First-principles data

hexagonal Bi₃Pb₃Ca₁₀(101̄2) slab (P6̄2m); r²SCAN+rVV10; surface energy γ 0.68 J/m²
Zr4PtGa (I422), (310) surface; r2SCAN meta-GGA; surface energy γ 1.89 J/m²
orthorhombic Rh₃Mg(1 0 1) slab (Imm2); r2SCAN meta-GGA; surface energy γ 1.92 J/m²
monoclinic Ba₂GeAs₂(0 0 1) slab (P2₁/c); r2SCAN meta-GGA; surface energy γ 0.51 J/m²
LaGaBi2 (P6/mmm), (11-21) surface; r²SCAN+rVV10; surface energy γ 0.88 J/m²
orthorhombic V₂B₃(1 7 0) slab (Cmcm); r2SCAN meta-GGA; surface energy γ 3.01 J/m²
cubic In₂Sc₆O(3 1 1) slab (Fm3̄m); r2SCAN meta-GGA; surface energy γ 1.38 J/m²
tetragonal SnHf₃(1 1 0) slab (P4₂/n); r²SCAN+rVV10; surface energy γ 1.57 J/m²
cubic InZr₃(1 0 0) slab (Pm3̄m); r2SCAN meta-GGA; surface energy γ 1.71 J/m²
Cu3Au-type Pt₃Mg(1 1 1) slab; r2SCAN meta-GGA; surface energy γ 1.60 J/m²
Rh2Pd3 (R-3m), (0001) surface; r2SCAN meta-GGA; surface energy γ 1.46 J/m²
rhombohedral Ca₃TeO₆(011̄2) slab (R3̄); r2SCAN meta-GGA; surface energy γ 1.17 J/m²
monoclinic Bi₄Cs₅(0 0 1) slab (C2/m); r²SCAN+rVV10; surface energy γ 0.24 J/m²
ZrZn16Ge15As8P24 (P1), (01-1) surface; r2SCAN meta-GGA; surface energy γ 0.89 J/m²
tetragonal MoWSi₄(1 0 1) slab (P4/mmm); r2SCAN meta-GGA; surface energy γ 2.32 J/m²
Zn2Sn2SbAs3 (C2), (110) surface; r²SCAN+rVV10 (remark: may be polar); surface energy γ 0.81 J/m²
ScMoSi (P-62m), (10-11) surface; r2SCAN meta-GGA; surface energy γ 2.05 J/m²
triclinic Sn₇Be₈GeAs₁₂P₄(0 1 2) slab (P1); r2SCAN meta-GGA; surface energy γ 0.86 J/m²
tetragonal Cu₄Ge(1 0 0) slab (I4/m); r2SCAN meta-GGA; surface energy γ 1.45 J/m²
tetragonal Sr₃GeO₅(1 1 1) slab (I4cm); r2SCAN meta-GGA; surface energy γ 1.05 J/m²
Sr8AlHf7N16 (C2/m), (100) surface; r2SCAN meta-GGA; surface energy γ 0.76 J/m²
monoclinic PtLa₂CaO₆(0 0 1) slab (P2₁/c); r²SCAN+rVV10 (remark: may be polar); surface energy γ 1.81 J/m²
rhombohedral Al₄ZnAs₄Se(0001) slab (R3m); r²SCAN+rVV10 (remark: may be polar); surface energy γ 1.15 J/m²
rhombohedral SnMo₃Nb₃Si(0001) slab (R3); r2SCAN meta-GGA; surface energy γ 2.51 J/m²